First-principles data

TaGe₂(001) (space group Fddd) (8.9-Å-thick slab) was studied in GGA-PBE, where its density of states within about 0.2 eV of the Fermi level equals 0.829 states/eV per atom.

An ultrathin sheet of NbSSe (space group R3m) (N = 2 layers) was studied in LDA, where its density of states within about 0.2 eV of the Fermi level equals 0.892 states/eV per atom.

The (010) surface of MoPt2-type VPt2 (space group Immm) (3.8 Å film) was studied in GGA-PBE, where its density of states within about 0.2 eV of the Fermi level equals 1.946 states/eV per atom.

hexagonal Pt₂Si(101̄0) (16.9-Å-thick slab) was studied in GGA-PBEsol, where its density of states within about 0.2 eV of the Fermi level equals 0.234 states/eV per atom.